DFT results

formula, symmetry, functional, inverse range of the screening [Å⁻¹]
rhombohedral BaSrYTaO6, R3, a fit to the RPA's screening (on r2SCAN's bands), 1.41